With BLYP, we obtain for the (110) surface plane of MnFeCoPd [#99] (7.7 Å film) a density of states within about 0.2 eV of the Fermi level of 0.920 states/eV per atom, a spin polarisation near the Fermi level of -23.37 % and a largest spin moment on one atom of 3.908 μB.
Calculations on BaScV2O8 [#164] with AM05 (remark: doubtful: a missing or small moment may come from starting with too little spin, or none) yield a largest spin moment on one atom of 0.000 μB.
With DFT-PBEsol, we obtain for Co_Ru in Ba3Ru2NiO9 [#164] (1 in 4) (remark: not the ground state; doubtful: the cells may be in different spin or electronic states, so their differences needn't come from the stated change) a substitution energy of 0.45 eV.
With PET-MAD-S 1.6 (machine-learned potential), we obtain for the (100) surface plane of MgLaZn2In [#119] (6.6 Å film) a surface energy of 1.13 J/m2.
Calculations on Sb_Se (site 2 of 10) in a sheet of Hf3ZrTiSe10 (1 in 20) with DFT-r2SCAN yield a substitution energy of 2.67 eV.
Calculations on neutral Va_Au in LaAu2Zn2 [#139] (25-atom cell) with DFT-r2SCAN yield a density of states within about 0.4 eV of the Fermi level of 0.544 states/eV per atom.
Calculations on As substituting for P (9-fold site) in Mn3Ru3ZnP4 [P-6m2] (1 in 12) with vdW-DF2 yield a density of states within about 0.4 eV of the Fermi level of 0.721 states/eV per atom, a spin polarisation near the Fermi level of -13.78 %, a net spin moment of the cell of 20.37 μB and a largest spin moment on one atom of 2.281 μB.
With DFT-r2SCAN, we obtain for neutral Va_Ca (16-fold site) in Ca3Pt6B2Si [#12] (36-atom cell) a mean outward shift of the defect site's first shell of neighbours of -0.032 Å and a largest shift of a host atom of 0.369 Å.
Calculations on the (111) surface plane of YGa3 [#221] (7.3 Å film) with WC (remark: doubtful: it includes the strain energy of another functional's geometry) yield a surface energy of 1.09 J/m2.
Calculations on a film with its surfaces parallel to the (100) planes of Cu5Zn2Al (about 7 Å thick ({110} on the underlying tetragonal axes), with Sn for the outermost Al) with DFT-PBEsol (remark: doubtful) yield a density of states within about 0.2 eV of the Fermi level of 0.333 states/eV per atom.
With DFT-PBEsol, we obtain for a neutral Co vacancy in ScCoPdAl [F-43m] (32-atom cell, from the pure elements) a formation energy of 0.37 eV.
With HSEsol, we obtain for Ru3Pt4NiAl4 [#8] a density of states within about 0.4 eV of the Fermi level of 0.494 states/eV per atom.
With DFT-PBEsol, we obtain for neutral Va_La in Ca4La [#166] (35-atom cell) a density of states within about 0.4 eV of the Fermi level of 1.317 states/eV per atom.
With r²SCAN+rVV10, we obtain for Mo3VS4Te4 [#44] a density of states within about 0.4 eV of the Fermi level of 0.405 states/eV per atom.
Calculations on TiRu2Ni2Al3 [#38] with r²SCAN+rVV10 yield a density of states within about 0.4 eV of the Fermi level of 0.432 states/eV per atom.
Calculations on the (101) surface plane of Nb5IrRh4 [#123] (11.2 Å film) with PET-OMAD-S (machine-learned potential) yield a surface energy of 2.59 J/m2.
Calculations on the (110) surface plane of Rh3Pd [#123] (5.7 Å film) with HISS yield a calculated band gap of 0.00 eV.
Calculations on the (11-20) surface plane of Hf2ZnC [#166] (6.5 Å film) with r²SCAN+D3(BJ) yield a surface energy of 2.69 J/m2.
Calculations on monoclinic Cu2SiS3 [Cc] with MACE-MPA-0 (machine-learned potential) yield a formation energy of -0.45 eV/atom.
With DFT-r2SCAN, we obtain for a neutral Al vacancy (site 2 of 3) in TiCu2Al [P4mm] (48-atom cell, from the pure elements) (remark: doubtful) a formation energy of 0.59 eV.
With DFT-r2SCAN, we obtain for neutral Ag_Hf in HfPt6Ag [#123] (32-atom cell, from the pure elements) a formation energy of 4.96 eV.
Calculations on the (11-20) surface plane of MgPb2S2Se [#156] (6.1 Å film) with WC yield an ionization potential of 4.68 eV.
With r²SCAN+SOC, we obtain for the (001) surface plane of MoPd12 [#204] (7.3 Å film) a density of states within about 0.2 eV of the Fermi level of 0.978 states/eV per atom.
Calculations on PdSnSe4 [#12] with HISS yield an electron effective mass of 0.43 m_e.
Calculations on the (11-20) surface plane of Ga3Al2PSb4 [#160] (4.2 Å film) with DFT-r2SCAN yield a mean distance to the nearest neighbour of 2.514 Å, a distance between the film's outermost nuclei of 2.865 Å and a shortest distance between two atoms of 2.291 Å.
Calculations on a neutral Br vacancy (5-fold site) in Cs5Br3I2 [C2/m] (30-atom cell) with HISS yield a calculated widest gap near the Fermi level of 4.398 eV, a calculated gap between filled and empty levels of 0.277 eV, a net spin moment of the cell of 1 μB and a largest spin moment on one atom of 0.028 μB.
With DFT-HSE06, we obtain for the (101) surface of Cu2ZnCl4 [I-42m] (4.7 Å film) an electron affinity of 2.94 eV.
With DFT-HSE06, we obtain for neutral Ta_Al (site 2 of 2) in Al2TaNbO8 [#5] (24-atom cell, from the pure elements) (remark: doubtful: it includes the strain energy of another functional's geometry) a formation energy of 2.67 eV.
Calculations on LiAg3Cl4 [#121] with PET-OMAD-S (machine-learned potential) yield an elastic constant C44 of 3.67 GPa, a Poisson's ratio (Hill average) of 0.453, a longitudinal speed of sound in a polycrystal of 3.012 km/s, a transverse speed of sound in a polycrystal of 0.883 km/s and an elastic Debye temperature of 103.9 K.
With SG4, we obtain for Ag_Pd in V2CoPd [#123] (1 in 8) (remark: doubtful: it includes the strain energy of another functional's geometry) a substitution energy of 1.23 eV.
With DFT (LDA), we obtain for CdHgSSe [#156] a lowest optical phonon at the zone centre (negative if imaginary) of 18.19 cm⁻¹.
With mBEEF, we obtain for Cr2FeAl [#216] (remark: doubtful) a calculated band gap of 0.00 eV.